Simulation summary

Crystal, Space group, Functional, Real part ε1 of the complex permittivity for 633 nm light, Imaginary permittivity ε″ at 633 nm
Bi4Th3La, "Cmmm, no. 65", r²SCAN+rVV10, 9.8, 6.3
Al2Zn2La, "P4/nmm, no. 129", DFT (r2SCAN), 1.0, 27
CuAu9In2, P4/mmm, DFT (r2SCAN), -11, 8.6
Hf2ZrPd2, P4/mbm, DFT (r2SCAN), -7.4, 21
Mo2Ba2N5, "C2/m, no. 12", DFT (r2SCAN), 8.8, 5.7
SnY2La, "P4/mmm, no. 123", DFT (r2SCAN), -3.6, 17
OsHo2Ge2, "C2/m, no. 12", DFT (r2SCAN), 6.8, 15
Sn5La3, "Cmcm, no. 63", DFT (r2SCAN), 2.7, 25